Calculations on niobium at the magnesium position in cubic magnesia (MgO) (space group Fm3̄m, No. 225) (charge +3, atom: Mg with 6 O at 2.02 to 2.19 Å, 3.1 Å from the defect) with r²SCAN yield a ground-state partial charge on magnesium from Bader analysis of 1.67 e and a change in Mg Bader charge relative to the perfect crystal of 0.00 e.